Computed values

## amorphous InGaZnO4 of low density (5.53 g/cm³), In atom (bonded to 5 O; to 6 O without the defect; 2.44 Å from the defect) at an O vacancy holding one H (charge +1; as H on metal; the missing O was bonded to 3 In and 1 Ga; nearest metals Ga at 1.9 Å, In at 2.2 Å, In at 2.4 Å, In at 2.6 Å and Zn at 3.3 Å)
HSE06 on r²SCAN geometries results
remark: such values missed their lab check, which had only other elements; a learned potential made the glass; includes a lasting rearrangement of the glass
¹¹⁵In nuclear quadrupole coupling constant (C_Q): -239 MHz